r2SCAN+rVV10//rev-vdW-DF2 gives the reaction Co(acac)2(g) + 16/3 O3(g) → Co(s) + 10 CO2(g) + 7 H2(g) (acac: acetylacetonate) (remark: this method missed its lab check, putting depositions too far uphill) a ΔE_elec of reaction of -38.50 eV, a free energy change of the reaction at 200 °C, 1 bar of each gas of -46.07 eV, a free energy change of the reaction at 300 °C, 1 bar of each gas of -47.41 eV and a free energy change of the reaction at 400 °C, 1 bar of each gas of -48.75 eV.